Crystal & Symmetry & Theory & Vibrational free energy (50 K) [meV/atom] & Vibrational free energy (100 K) [meV/atom] & Vibrational free energy (200 K) [meV/atom] & Vibrational free energy (298 K) [meV/atom] & Vibrational free energy (600 K) [meV/atom] & Vibrational free energy (1000 K) [meV/atom] \\
\hline
plutonium hexaboride & Pm-3m & r2SCAN meta-GGA & 113 & 112 & 105 & 94 & 34 & -94 \\
AlS6Sc2Y & R3 & r2SCAN meta-GGA & 41 & 39 & 25 & 2 & -111 & -320 \\
CuMnAsS4 & Imma & r2SCAN meta-GGA & 36 & 33 & 18 & -9 & -131 & -352 \\
scandium(III) telluride & P-31c & r2SCAN+rVV10 & 24 & 19 & -5 & -40 & -192 & -453 \\
La2CoGeO6 & P21/c & r2SCAN+U & 59 & 57 & 47 & 29 & -65 & -245 \\
ordered Mg0.25Zn0.75O & Pmn21 & r2SCAN meta-GGA & 63 & 61 & 52 & 35 & -54 & -228 \\
Ag2Se4SiSr & I222 & r2SCAN+rVV10 & 25 & 18 & -9 & -47 & -206 & -477 \\
MnSe5Zn4 & R3m & r2SCAN meta-GGA & 28 & 23 & 1 & -32 & -176 & -426 \\
mückeite (BiCuNiS3) & - & r2SCAN meta-GGA & 37 & 33 & 15 & -13 & -141 & -369 \\
FePSe & P21/c & r2SCAN meta-GGA & 51 & 50 & 41 & 23 & -71 & -254 \\
MoNb9O25 & C2 & r2SCAN+U & 68 & 67 & 58 & 42 & -44 & -212 \\
Ag6TiF12 & R-3 & r2SCAN meta-GGA & 35 & 29 & 8 & -24 & -163 & -406 \\
As4Se8Si & F-43m & r2SCAN+rVV10 & 26 & 21 & -3 & -38 & -189 & -449 \\
NdPd2Si2 & I4/mmm & r2SCAN meta-GGA & 34 & 30 & 12 & -17 & -147 & -379 \\
ZrCuSn2 & P4/nmm & r2SCAN meta-GGA & 24 & 18 & -5 & -40 & -192 & -452 \\
pyrochlore In2Mn2O7 & - & r2SCAN+U & 70 & 69 & 61 & 46 & -36 & -199 \\